HISS run on Ti5Ni3(110) surface [#123], t_film = 6.3 Å finished: work function = 3.85 eV
r2SCAN run on SrAu5Zn(100) surface [#119], t_film = 7.1 Å finished: surface energy = 0.87 J/m²
r2SCAN run on cubic potassium tantalum oxide, Mo incorporated on the Ta sublattice (Mo_Ta), substituted fraction x = 1/8 finished: substitution energy = 4.08 eV
r2SCAN+SOC run on Zr8C3N4 [#12], neutral antisite C on the N sublattice (C_N) (site 2 of 3), calculated in a cell of 30 atoms finished: density of states within about 0.4 eV of the Fermi level = 0.240 states/eV per atom
HSE06 run on Ru5Al6 [C2/m], neutral Ru interstitial, 33-atom cell, Al-rich (remark: doubtful: it includes the strain energy of another functional's geometry) finished: formation energy = 0.00 eV
HSE06 run on Ba2PtAuAl4, film with its surfaces parallel to the (010) planes, film thickness ~8 Å, plane indexed on the ordered lattice, In replacing the outermost Al atoms finished: computed band gap = 0.00 eV
PBEsol run on Ta4ZnGaC2 [#187] finished: volume = 14.0 Å³ per atom
HSE06 run on CaFe2Al3 [Cmcm], neutral Al-on-Fe antisite, 24-atom cell finished: density of states within about 0.4 eV of the Fermi level = 0.283 states/eV per atom, spin polarisation near the Fermi level = -5.20 %, net spin moment of the cell = 16.69 μB, largest spin moment on one atom = 2.746 μB
HSE06 run on zinc molybdenum oxide [#12], neutral vacant Zn site (Va_Zn) (site 2 of 2), pure-element reservoirs, 24-atom supercell finished: formation energy = 5.50 eV
r2SCAN run on Fe3Co2Ni(11-20) surface [#156], t_film = 3.7 Å (remark: not the ground state) finished: work function = 3.93 eV
PET-MAD-S 1.6 (machine-learned potential) run on Sc2Cu2Hf2AsS7 [P21/m], middle pair (remark: doubtful: the cell, or its vacuum, may be too small for this result) finished: interaction energy of the pair (negative for attraction) = -0.043 eV
HSE06 run on NaN3 [R-3m], (10-10) surface, 7.4 Å film finished: computed smallest direct gap = 2.436 eV
HSE06 run on Sr3TaAl2O9 [#164], Ba incorporated on the Sr sublattice (Ba_Sr) (site 2 of 2), substituted fraction x = 1/9 finished: density of states within about 0.4 eV of the Fermi level = 0.301 states/eV per atom
HSE06 run on ordered Cd0.6Zn0.4S0.4Se0.6 [#160], Te incorporated on the S sublattice (Te_S) (next to 3 Cd and 1 Zn), Te doping level: 12.5% finished: computed widest gap near the Fermi level = 1.615 eV, computed gap between filled and empty levels = 1.615 eV
r2SCAN-L run on Ga2NP, film with its surfaces parallel to the (110) planes, film thickness ~9 Å, plane indexed on the ordered lattice, Sb replacing the outermost P atoms finished: ionization potential = 5.26 eV
HLE17 run on c-trizirconium tetranitride, Cu incorporated on the Zr sublattice (Cu_Zr), Cu doping level: 4.17% finished: computed widest gap near the Fermi level = 0.871 eV, computed gap between filled and empty levels = 0.000 eV [expt.: undoped Zr3N4 (cubic (c-Zr3N4), I-43d): band gap = 1.6 eV]